First-principles data

## Sr2MnReSi2 (#115)
GGA-PBEsol results
remark: doubtful: the cell and its end members may not have kept one structure
mixing energy relative to SrMnSi and SrReSi in the P4/nmm structure: -13.16 meV per atom

## Sr4Mn3ReSi4 (#121)
r2SCAN+rVV10 results
remark: doubtful: the cell and its end members may not have kept one structure
mixing energy relative to SrMnSi and SrReSi in the P4/nmm structure: -65.28 meV per atom

## Sr4MnRe3Si4 (#121)
GGA-PBEsol results
remark: not the ground state
mixing energy relative to SrMnSi and SrReSi in the P4/nmm structure: -12.21 meV per atom
Poisson's ratio (Hill): 0.201
longitudinal sound velocity vl (polycrystalline): 3.183 km s⁻¹
transverse sound velocity vt of the polycrystalline aggregate: 1.948 km s⁻¹
elastic Debye temperature θD: 224.7 K